Calculated properties

amorphous Ga2O3, Ga atom (bonded to 5 O at 1.89 to 2.02 Å) (the lower in coupling of 2 such), pristine structure from quench run 5 / DFT-r2SCAN (remark: such values missed their lab check; a learned potential made the glass) / ⁷¹Ga quadrupole coupling C_Q (eQV_zz/h) -8.1 MHz / electric field gradient asymmetry parameter 0.14
amorphous Ga-Zn oxide (Ga:Zn = 5:1), Ga atom (bonded to 5 O; 2.08 Å from the defect) at an O vacancy with one H 3.9 Å away (charge -1; as H on metal; the missing O was bonded to 2 Ga and 2 Zn; the metals nearest to the vacant site are Ga at 1.4 Å, Ga at 1.7 Å, Ga at 2.1 Å, Ga at 3.0 Å and Ga at 3.6 Å) / HSE06 on r2SCAN geometries (remark: such values missed their lab check; a learned potential made the glass; metals trap two of the electrons) / ⁷¹Ga quadrupole coupling C_Q (eQV_zz/h) -20.0 MHz
amorphous Ga-Zn-O with Ga:Zn = 1:1, Ga atom (bonded to 4 O; 3.22 Å from the defect) at an O vacancy holding one H (charge +1; as H on metal; the missing O was bonded to 1 Ga and 2 Zn; nearest metals Zn at 1.6 Å, Zn at 1.9 Å, Ga at 2.8 Å, Ga at 3.2 Å and Ga at 3.4 Å) / LAK on r2SCAN geometries (remark: such values missed their lab check; a learned potential made the glass; includes a lasting rearrangement of the glass) / ⁷¹Ga quadrupole coupling C_Q (eQV_zz/h) 15.6 MHz
amorphous oxide with a metal composition of In:Ga:Zn = 1:4:1, Ga atom (bonded to 5 O; to 4 O without the defect; 2.53 Å from the defect) at interstitial H (charge -1; as a hydroxyl; nearest metals Zn at 2.4 Å, Ga at 2.5 Å, Zn at 2.6 Å, Ga at 2.6 Å and In at 3.1 Å) / DFT-r2SCAN (remark: such values missed their lab check; a learned potential made the glass; metals trap two of the electrons, and in HSE06 such forms are almost never as stable as charge +1; includes a lasting rearrangement of the glass) / ⁷¹Ga quadrupole coupling C_Q (eQV_zz/h) 14.9 MHz / electric field gradient asymmetry parameter 0.76
amorphous In-Ga-O with In:Ga = 1:5, Ga atom (bonded to 4 O; 3.15 Å from the defect) at interstitial H (charge -1; as H on metal; nearest metals Ga at 1.5 Å, In at 2.5 Å, Ga at 2.8 Å, Ga at 2.9 Å and Ga at 3.2 Å) / DFT-r2SCAN (remark: such values missed their lab check; a learned potential made the glass; usually not the lowest form at this charge) / ⁷¹Ga quadrupole coupling C_Q (eQV_zz/h) 20.7 MHz / electric field gradient asymmetry parameter 0.75
amorphous In-Ga-Zn oxide (In:Ga:Zn = 2:3:1), Ga atom (neighbours O at 1.77, 1.83, 1.86 and 1.88 Å; nearest metal Ga at 3.03 Å; 2.3 Å from the defect) at interstitial H (charge +1; as a hydroxyl; nearest metals Ga at 2.3 Å, Zn at 2.5 Å, In at 2.6 Å, Ga at 3.0 Å and In at 3.2 Å) / HSE06 on r2SCAN geometries (remark: such values missed their lab check; a learned potential made the glass) / ⁷¹Ga quadrupole coupling C_Q (eQV_zz/h) -12.8 MHz / electric field gradient asymmetry parameter 0.30
amorphous Ga-Zn-O with Ga:Zn = 2:1, Ga atom (bonded to 4 O at 1.81 to 1.88 Å), pristine structure from quench run 4 / DFT-r2SCAN (remark: such values missed their lab check; a learned potential made the glass) / ⁷¹Ga quadrupole coupling C_Q (eQV_zz/h) -17.5 MHz / electric field gradient asymmetry parameter 0.32
amorphous In-Ga-O with In:Ga = 1:2, Ga atom (bonded to 5 O; 3.67 Å from the defect) at an O vacancy holding one H (charge -1; as H on metal; the missing O was bonded to 1 In and 2 Ga; nearest metals Ga at 1.7 Å, Ga at 1.9 Å, In at 2.2 Å, In at 3.2 Å and Ga at 3.5 Å) / HSE06 on r2SCAN geometries (remark: such values missed their lab check; a learned potential made the glass; the structure isn't a minimum in HSE06; metals trap two of the electrons, and in HSE06 such forms are almost never as stable as charge +1) / ⁷¹Ga quadrupole coupling C_Q (eQV_zz/h) -25.0 MHz